Crystal & Case & Functional & Remark & Harmonic wavenumber [cm-1] & Anharmonic wavenumber (Morse estimate) [cm-1] & Harmonic wavenumber with D in place of H [cm-1] \\
\hline
Q³ α-cristobalite SiO$_{2}$(101) surface (4.9 SiOH nm⁻²) & band of the symmetric C-H stretch of CH3 bonded to O (one mode per cell) at the reacting site after the step O-H* + Hf(MeCp)2Me(OMe) → O-Hf(MeCp)2(OMe)* + CH4, 1.6 nm² per periodic cell & r2SCAN+rVV10 & such values missed their lab check in r2SCAN+rVV10; the product may have lower forms & 2977 & 2847 & 2133 \\